Calculated properties

crystal & case & functional & remark & minimum segregation energy over all sites, relative to a substitutional site in bulk Au (negative if bound) [eV] \\
\hline
fluorine at the [1-10] tilt Σ11 (113) symmetric coincidence-site-lattice grain boundary in FCC Au & one solute atom per 0.71 nm² & PBEsol & the same calculation in r2SCAN missed its lab check & -0.16 \\